{"formula": "Ba1 O11 V6", "sg": "P63/mmc", "xc": "PBE0", "calculated band gap [eV]": 2.51}
{"formula": "CsCl-type LaMg", "xc": "rVV10", "lattice constant a [Å]": 3.963, "observed": "a = 3.96 Å (CsCl type, 298 K)"}